DFT results

Nb2Ni3Co (space group R-3m) / r2SCAN / atomic volume 12.6 Å³ per atom
InTaO4 (space group I41md) / r2SCAN / ΔHf -2.57 eV/atom
AgSc4Zr (space group P4/mmm), at the lattice parameters of MgSc4Zr / HSE06 / electronic density of states near the Fermi level (within about 0.2 eV) 0.899 states/eV per atom
VW3N4 (space group Amm2), at the lattice parameters of TaW3N4 / PBEsol / average nearest-neighbor distance 2.175 Å / ⟨dNN⟩ (V site, 6-fold coordination) 2.181 Å
Pd3PtAg2S6 (space group P-3m1), at p = 16 GPa / HSE06 / (V − V0)/V0 -15.62 %
Pb2SSeTe2 (space group C2) / PBEsol / ΔHf -0.07 eV/atom
In4NPAs2 (space group I-4) / PBEsol / min. optical phonon freq. at Γ (imag. as negative) 56.47 cm-1
YTi2Al9 (space group P-3m1) / r2SCAN / bulk modulus 102 GPa
CuS (space group F-43m) / r2SCAN / ΔHf -0.30 eV/atom; vs measured: CuS (P63/mmc): formation enthalpy = -53.1 kJ/mol (298 K)
Ca2RuGaN (space group P4/mmm) / PBEsol / electronic density of states near the Fermi level (within about 0.2 eV) 0.296 states/eV per atom / Voigt–Reuss–Hill shear modulus 50.90 GPa / E_Hill 128.0 GPa / c11 152.2 GPa / c12 5.35 GPa / c13 50.51 GPa
Cs2SnBr3ClI2 (space group Fmm2) / r²SCAN+D3(BJ)-ATM+SOC / ΔHf -1.56 eV/atom
Cs2MgC2O6 (space group R-3m) / r2SCAN (remark: doubtful: it relaxed to a cell whose proportions differ from the given one's by over 8%) / ΔHf -2.02 eV/atom
LiCuSe (space group P-6m2) / HSE06 / ΔHf -0.71 eV/atom
Sc2SiTe (space group R3m) / LDA / calculated band-gap energy 0.00 eV
Ca3Mg3Zn2 (space group P-62m) / WC / electronic density of states near the Fermi level (within about 0.2 eV) 0.721 states/eV per atom
NbAgCo3Ni (space group R3m), (0001) biaxial strain, ε = +1.5% / PBEsol / electronic density of states near the Fermi level (within about 0.2 eV) 1.118 states/eV per atom / spin polarization P close to the Fermi level -45.68 % / largest single-site spin moment (m_max) 0.869 μ_B / energy relative to the unstrained structure 7.419 meV/atom / average in-plane stress (tensile positive) 6.117 GPa
Sr2SnAgN (space group P4/mmm) / PBEsol / atomic volume 24.0 Å³ per atom
SrNi2Ga3 (space group P6/mmm) / WC / ΔHf -0.41 eV/atom
ZrVN2 (space group Pmma) / SevenNet-0 (machine-learned potential) / atomic volume 10.7 Å³ per atom
TiSi2-type RuAl2, -0.75% [010] uniaxial strain / PBEsol / atomic volume 13.6 Å³ per atom
Co2AlSi2 (space group P-3m1) / PET-OMAD-S (machine-learned potential) / atomic volume 12.0 Å³ per atom
CaCu2O4 (space group I41/a), on the lattice of SrCu2O4 / HSE06 / calculated minimum direct energy gap 2.074 eV
Cs2SeCl4Br2 (space group I4/mmm), (001) biaxial strain, ε = +1.5% / PBEsol / min. optical phonon freq. at Γ (imag. as negative) 38.43 cm-1 / direction-averaged optical dielectric constant 3.772 / directionally averaged long-wavelength refractive index 1.942 / ne − no 0.107
In2AlBAs4 (space group Amm2), at 1 GPa / PET-OMAD-S (machine-learned potential) / atomic volume 22.5 Å³ per atom